Computed values

- trigonal K2GeF6 (potassium hexafluorogermanate) (space group P-3m1), (10-10) facet, d_slab = 4.9 Å: HSE06@PBE conduction band minimum below the vacuum level 0.89 eV
- orthorhombic Mg4S3Te (space group Amm2): PBE heat of formation -1.23 eV atom⁻¹